Computed values

GaRh4La2P3 (space group P-4m2, tetragonal) | r²SCAN | unscreened free-carrier plasma energy ħω_p: 3.32 eV | lowest principal unscreened plasma frequency: 1.92 eV | energy of the lowest-lying plasmon: 16.25 eV | plasmonic figure of merit −ε′/ε″ at 633 nm: 0.02 | fraction of incident sunlight absorbed by an opaque specimen: 47 % | light transmittance τv of a 10 nm layer: 35 %
FeWTa2 (space group P4/mmm, tetragonal) | r²SCAN | unscreened free-carrier plasma energy ħω_p: 5.41 eV | energy of the lowest-lying plasmon: 22.19 eV | fraction of incident sunlight absorbed by an opaque specimen: 40 % | light transmittance τv of a 10 nm layer: 16 % | width of the photon-energy range with hyperbolic dispersion: 0.00 eV | average interband dielectric loss factor ε″ over the 800–2500 nm band: 36
Ga4Ir3Ru (space group Pmmm, orthorhombic) | r²SCAN | unscreened free-carrier plasma energy ħω_p: 5.58 eV | lowest principal unscreened plasma frequency: 5.44 eV | energy of the lowest-lying plasmon: 19.79 eV | fraction of incident sunlight absorbed by an opaque specimen: 46 % | light transmittance τv of a 10 nm layer: 30 % | width of the photon-energy range with hyperbolic dispersion: 0.00 eV
Sr2P3 (space group Pnna, orthorhombic) | r²SCAN | unscreened free-carrier plasma energy ħω_p: 2.85 eV | lowest principal unscreened plasma frequency: 0.77 eV | energy of the lowest-lying plasmon: 1.27 eV | energy width of the transparent range above the plasmon: 0.00 eV | fraction of incident sunlight absorbed by an opaque specimen: 64 % | light transmittance τv of a 10 nm layer: 52 %
Ba3Sn4Bi4 (space group Immm) | r2SCAN+rVV10 | unscreened free-carrier plasma energy ħω_p: 2.91 eV | lowest principal unscreened plasma frequency: 2.23 eV | energy of the lowest-lying plasmon: 11.01 eV | fraction of incident sunlight absorbed by an opaque specimen: 46 % | light transmittance τv of a 10 nm layer: 21 % | width of the photon-energy range with hyperbolic dispersion: 0.00 eV
ordered Hf0.75Ti0.25Al2 (space group R3m, rhombohedral) | r²SCAN | unscreened free-carrier plasma energy ħω_p: 2.07 eV | energy of the lowest-lying plasmon: 16.93 eV | fraction of incident sunlight absorbed by an opaque specimen: 41 % | light transmittance τv of a 10 nm layer: 14 % | width of the photon-energy range with hyperbolic dispersion: 0.00 eV | average interband dielectric loss factor ε″ over the 800–2500 nm band: 39
Mg4RhPtGe2 (space group P-6m2) | r²SCAN | unscreened free-carrier plasma energy ħω_p: 4.57 eV | lowest principal unscreened plasma frequency: 0.90 eV | energy of the lowest-lying plasmon: 15.31 eV | fraction of incident sunlight absorbed by an opaque specimen: 47 % | light transmittance τv of a 10 nm layer: 30 % | width of the photon-energy range with hyperbolic dispersion: 0.37 eV
Y2PdAu (space group P4/mmm) | r²SCAN | unscreened free-carrier plasma energy ħω_p: 5.87 eV | energy of the lowest-lying plasmon: 11.57 eV | plasmonic figure of merit −ε′/ε″ at 633 nm: 1.0 | fraction of incident sunlight absorbed by an opaque specimen: 37 % | light transmittance τv of a 10 nm layer: 59 % | width of the photon-energy range with hyperbolic dispersion: 0.00 eV
IrCeH3 (space group Cmcm, orthorhombic) | r²SCAN | unscreened free-carrier plasma energy ħω_p: 3.61 eV | lowest principal unscreened plasma frequency: 0.84 eV | energy of the lowest-lying plasmon: 15.10 eV | fraction of incident sunlight absorbed by an opaque specimen: 54 % | light transmittance τv of a 10 nm layer: 41 % | width of the photon-energy range with hyperbolic dispersion: 1.73 eV
ZnCuZrHf (space group F-43m, cubic) | r²SCAN | unscreened free-carrier plasma energy ħω_p: 3.32 eV | energy of the lowest-lying plasmon: 14.95 eV | fraction of incident sunlight absorbed by an opaque specimen: 47 % | light transmittance τv of a 10 nm layer: 26 % | average interband dielectric loss factor ε″ over the 800–2500 nm band: 26
TiSc3N4 (space group Cmmm, orthorhombic) | r²SCAN | unscreened free-carrier plasma energy ħω_p: 4.69 eV | energy of the lowest-lying plasmon: 1.57 eV | energy width of the transparent range above the plasmon: 0.61 eV | fraction of incident sunlight absorbed by an opaque specimen: 57 % | light transmittance τv of a 10 nm layer: 75 % | width of the photon-energy range with hyperbolic dispersion: 0.00 eV
GaRh5Ti2 (space group Pbam, orthorhombic) | r²SCAN | unscreened free-carrier plasma energy ħω_p: 2.90 eV | lowest principal unscreened plasma frequency: 2.34 eV | energy of the lowest-lying plasmon: 22.20 eV | fraction of incident sunlight absorbed by an opaque specimen: 41 % | light transmittance τv of a 10 nm layer: 10 % | width of the photon-energy range with hyperbolic dispersion: 0.00 eV
Tl2AuMg3La3 (space group P-62m, hexagonal) | r²SCAN | unscreened free-carrier plasma energy ħω_p: 2.44 eV | lowest principal unscreened plasma frequency: 1.81 eV | energy of the lowest-lying plasmon: 11.10 eV | plasmonic figure of merit −ε′/ε″ at 633 nm: 0.25 | fraction of incident sunlight absorbed by an opaque specimen: 43 % | light transmittance τv of a 10 nm layer: 26 %
Cr2W3V2 (space group R-3m, rhombohedral) | r²SCAN | unscreened free-carrier plasma energy ħω_p: 5.34 eV | lowest principal unscreened plasma frequency: 4.90 eV | energy of the lowest-lying plasmon: 10.98 eV | fraction of incident sunlight absorbed by an opaque specimen: 37 % | light transmittance τv of a 10 nm layer: 15 % | width of the photon-energy range with hyperbolic dispersion: 0.00 eV
Pd2Ni12Si7 (space group P-6, hexagonal) | r²SCAN | unscreened free-carrier plasma energy ħω_p: 4.12 eV | lowest principal unscreened plasma frequency: 3.68 eV | energy of the lowest-lying plasmon: 19.12 eV | fraction of incident sunlight absorbed by an opaque specimen: 44 % | light transmittance τv of a 10 nm layer: 25 % | width of the photon-energy range with hyperbolic dispersion: 0.00 eV
Ir3Ge2P2 (space group P21/c, monoclinic) | r²SCAN | unscreened free-carrier plasma energy ħω_p: 3.19 eV | lowest principal unscreened plasma frequency: 2.46 eV | energy of the lowest-lying plasmon: 21.90 eV | fraction of incident sunlight absorbed by an opaque specimen: 51 % | light transmittance τv of a 10 nm layer: 26 % | width of the photon-energy range with hyperbolic dispersion: 0.00 eV